- PdPtSe4 (P21/c), uniaxial strain ε = -1.6% along [001]: DFT (PBEsol) unit-cell edge length a 7.864 Å, b 5.740 Å, cell length c 5.770 Å, density 7.873 g cm⁻³, average distance from each atom to its closest neighbor 2.409 Å, d_min(Se–first shell) 2.392 Å